Calculated properties

Crystal & Space group & System & Theory & Remark & Formation energy [eV] \\
\hline
Ca$_2$YAl$_9$ & R$\bar{3}$m & neutral $\mathrm{Ca_{Al}}$ (site 2 of 3), pure-element reservoirs, 48-atom supercell & PET-OMat-S (machine-learned potential) & - & 0.80 \\
NbMo$_3$S$_2$Se$_6$ & P3m1 & neutral $\mathrm{Mo_{i}}$, pure-element reservoirs, 36-atom supercell & vdW-DF-cx & doubtful: it includes the strain energy of another functional's geometry & 1.60 \\
Ga5Al2P5As2 & Cm & neutral P vacancy (site 4 of 5), 28-atom cell, from the pure elements & PBEsol & - & 3.56 \\
BeGaAlTe$_4$ & I$\bar{4}$ & neutral $\mathrm{v_{Te}}$, pure-element reservoirs, 35-atom supercell & LDA & doubtful: it includes the strain energy of another functional's geometry & 2.61 \\
Ti2MoRh9 & P4/mmm & neutral Rh vacancy (site 3 of 4), 48-atom cell, from the pure elements & PET-OMat-S (machine-learned potential) & - & 2.47 \\
Nb$_2$W$_2$STe$_7$ & P3m1 & neutral $\mathrm{Te_{i}}$, pure-element reservoirs, 36-atom supercell & rVV10 & doubtful: the cell, or its vacuum, may be too small for this result & 2.10 \\
NbWMo$_2$Si$_8$ & I4/mmm & neutral $\mathrm{v_{Si}}$ (next to 4 Mo, 1 Nb and 5 Si), pure-element reservoirs, 24-atom supercell & mBEEF & - & 3.05 \\
MgZr$_2$Pd$_9$ & P4/mmm & neutral $\mathrm{Mg_{Pd}}$ (site 2 of 4), pure-element reservoirs, 24-atom supercell & r²SCAN-L & doubtful: it includes the strain energy of another functional's geometry & 0.49 \\
Hf3SiO8 & P-43m & neutral O vacancy (3-fold site), 48-atom cell, from the pure elements & optB88-vdW & doubtful: it includes the strain energy of another functional's geometry & 6.64 \\
Ni$_3$InSnSe$_2$ & R$\bar{3}$m & neutral $\mathrm{Se_{i}}$, pure-element reservoirs, 28-atom supercell & r2SCAN & - & 2.74 \\
V$_3$C$_2$ & R$\bar{3}$c & neutral $\mathrm{Va_{C}}$, vanadium-rich, 40 atoms/cell & HSE06 & doubtful: it includes the strain energy of another functional's geometry & -0.10 \\
SrGe$_2$As$_2$ & - & neutral $\mathrm{v_{As}}$ in a sheet, pure-element reservoirs, 35-atom supercell & MACE-MPA-0 (machine-learned potential) & - & 1.66 \\
ZrTaC2 & P3m1 & neutral Zr-on-Ta antisite (site 1 of 3), 36-atom cell, from the pure elements & PET-MAD-S 1.6 (machine-learned potential) & - & -0.63 \\
Ti$_3$VWC$_5$ & R3m & neutral $\mathrm{Va_{Ti}}$ (site 3 of 3), pure-element reservoirs, 40-atom supercell & r2SCAN & - & 7.76 \\
Rh$_2$Pt$_3$ & I4/mmm & neutral $\mathrm{Pt_{Rh}}$, rhodium-rich, 45 atoms/cell & r2SCAN & - & 0.08 \\
InGa$_4$AlSb$_6$ & Cm & neutral $\mathrm{Ga_{Sb}}$ (site 3 of 4), pure-element reservoirs, 36-atom supercell & r2SCAN & doubtful & 1.40 \\
Ca$_3$RhGa$_3$Ge$_2$ & P$\bar{6}$2m & neutral $\mathrm{v_{Ga}}$, pure-element reservoirs, 27-atom supercell & r2SCAN & - & 1.70 \\
NbW$_5$Mo$_2$ & I4/mmm & neutral $\mathrm{v_{W}}$ (next to 8 W), pure-element reservoirs, 32-atom supercell & LDA & doubtful: it includes the strain energy of another functional's geometry & 4.48 \\
Y3Au7Ga4 & P-1 & neutral Y vacancy (site 2 of 2), 28-atom cell, from the pure elements & PBEsol & - & 3.55 \\
PtPd$_3$Cu$_3$ & R$\bar{3}$ & neutral $\mathrm{Pd_{Pt}}$, pure-element reservoirs, 28-atom supercell & r2SCAN & - & 0.10 \\
Ga7P6As & R3m & neutral P-on-Ga antisite (site 2 of 7), 42-atom cell, from the pure elements & r2SCAN & - & 3.23 \\
Ca3Y3AgS8 & R-3m & neutral Ag-on-Y antisite, 30-atom cell, from the pure elements & HSE06 & doubtful: it includes the strain energy of another functional's geometry & 5.85 \\
CoCu$_2$Al$_4$ & R$\bar{3}$m & neutral $\mathrm{v_{Cu}}$, pure-element reservoirs, 28-atom supercell & r²SCAN+rVV10 & doubtful: it includes the strain energy of another functional's geometry & 1.03 \\
TiNb$_2$As & P1 & neutral $\mathrm{v_{Ti}}$, pure-element reservoirs, 32-atom supercell & HSE06 & doubtful: it includes the strain energy of another functional's geometry & 3.01 \\